At the HSE06 hybrid DFT level, a Mn dopant on a Ga site next to a Li dopant on a Ga site in wurtzite gallium mononitride (space group P63mc) (charge -2, spin 2, about Cs symmetry, nucleus: Ga with 4 N at 1.89 to 1.97 Å, 3.13 Å from the atom with the most spin, mean of 2 alike) (remark: the isotropic part lacks core polarization) shows a smallest-magnitude principal value of the ⁶⁹Ga hyperfine tensor of 9.57 MHz, a middle principal value of A(⁶⁹Ga) by magnitude of 10.3 MHz and a ⁶⁹Ga A-tensor eigenvalue of largest magnitude of 12.2 MHz. According to HSE06 hybrid DFT, Ca on Ga's site next to Cl on O's site in β-Ga2O3 (space group C2/m) (charge +2, spin 1, on the Ga site with 4 O at a mean 1.84 Å and the O site with 3 Ga at a mean 1.91 Å, about C1 symmetry, nucleus: Ga with 6 O at 1.88 to 2.07 Å, 3.89 Å from the atom with the most spin) (remark: the isotropic part lacks core polarization) has a smallest-magnitude principal value of the ⁶⁹Ga hyperfine tensor of -48.8 MHz, a middle principal value of A(⁶⁹Ga) by magnitude of -49.8 MHz and a ⁶⁹Ga A-tensor eigenvalue of largest magnitude of -52.5 MHz. At the HSE06 hybrid DFT level, a P vacancy next to a Te dopant on a P site in 3C-gallium monophosphide (charge +1, spin 1/2, about C1 symmetry, nucleus: Ga with 3 P at 2.36 to 2.44 Å and 1 Ga at 2.70 Å, 3.74 Å from the atom with the most spin) (remark: this charge is never the stable one; the isotropic part lacks core polarization) shows a smallest-magnitude principal value of the ⁶⁹Ga hyperfine tensor of 228 MHz, a middle principal value of A(⁶⁹Ga) by magnitude of 230 MHz and a ⁶⁹Ga A-tensor eigenvalue of largest magnitude of 269 MHz. At the HSE06 hybrid DFT level, a Mn dopant on a Ga site in cubic gallium monoarsenide (charge -1, spin 5/2, about Td symmetry, nucleus: Ga with 4 As at 2.45 to 2.46 Å, 6.93 Å from the atom with the most spin, mean of 12 alike) (remark: the isotropic part lacks core polarization) shows a smallest-magnitude principal value of the ⁶⁹Ga hyperfine tensor of 0.45 MHz, a middle principal value of A(⁶⁹Ga) by magnitude of 0.46 MHz and a ⁶⁹Ga A-tensor eigenvalue of largest magnitude of 0.59 MHz. According to HSE06 hybrid DFT, Ga on Zr's site next to La on Zr's site in monoclinic ZrO2 (space group P21/c) (charge -1, spin 1/2, about C1 symmetry, nucleus: Ga with 5 O at 1.91 to 2.05 Å, part of the defect, 2.89 Å from the atom with the most spin) (remark: this charge is never the stable one; the isotropic part lacks core polarization) has a smallest-magnitude principal value of the ⁶⁹Ga hyperfine tensor of -39.0 MHz, a middle principal value of A(⁶⁹Ga) by magnitude of -40.1 MHz and a ⁶⁹Ga A-tensor eigenvalue of largest magnitude of -40.6 MHz.